First-principles data

| formula | system | theory | remark | energy change on desorption of the etch product [eV] |
|---|---|---|---|---|
| α-AlF3(01-12) decorated with a single added AlF3 unit | reaction AlH2* + F* → AlH2F(g) at the added Al atom (originally bonded to 5 F), 1.92 nm² slab cell | HSE06-D3(BJ)//r2SCAN+rVV10 | not checked against measurements; a state may be metastable | 2.68 |
| amorphous Al2O3 with 7.2 F/nm² | reaction Al(OCH3)* + 2 F* → Al vacancy + AlF2(OCH3)(g) at a top Al atom (originally bonded to 2 O and 2 F), 1.11 nm² slab cell | rev-vdW-DF2//r2SCAN+rVV10 | not checked against measurements; one patch of a glass that a learned potential made; the surface is metastable, as it has a lower form | 3.07 |
| amorphous HfO2 with 6.7 F/nm² | reaction Hf* + 4 F* → Hf vacancy + HfF4(g) at a top Hf atom (originally bonded to 5 F and 1 O), 1.19 nm² slab cell | HSE06-D3(BJ)//r2SCAN+rVV10 | not checked against measurements; one patch of a glass that a learned potential made; the surface is metastable, as it has a lower form | 3.98 |